Computed values

In2Al2NAs3 (P3m1), on the lattice of In2Al2NP3 by LAK => calculated electronic band gap 0.00 eV
Cd2MgHg2ZnS6 (Cm), -1% biaxial strain in the (001) plane by r2SCAN (remark: without LO-TO splitting) => maximum zone-center phonon frequency (no LO-TO splitting) 362 cm⁻¹
ZrTe<sub>4</sub> (P4/mcc, #124) by PET-OMAD-S (machine-learned potential) => formation energy per atom -0.62 eV per atom
Na<sub>2</sub>Mg<sub>2</sub>PSb (P4mm, #99) by evGW0@r²SCAN => calculated electronic band gap 1.93 eV
Sr2SeH2 (I4/mmm), +6.75% shear strain between [110] and [001] by PBEsol (remark: without LO-TO splitting) => maximum zone-center phonon frequency (no LO-TO splitting) 934 cm⁻¹
MgZn2S3 (Immm) by r2SCAN => formation energy per atom -1.01 eV per atom
Li<sub>2</sub>Ba<sub>2</sub>SbBi (P-6m2, #187) by r²SCAN+D4 => formation energy per atom -1.09 eV per atom
Ti<sub>2</sub>Ta<sub>2</sub>N<sub>3</sub> (I4/mmm, #139) by PBEsol => density of states N(E) averaged over approximately E<sub>F</sub> ± 0.2 eV 0.490 states/eV per atom, Hill-averaged shear modulus G<sub>H</sub> 162.2 GPa, isotropic Young's modulus in the Voigt–Reuss–Hill (VRH) scheme 410.8 GPa, second-order elastic constant C<sub>11</sub> 563.8 GPa, second-order elastic constant C<sub>12</sub> 135.2 GPa, second-order elastic constant C<sub>13</sub> 152.8 GPa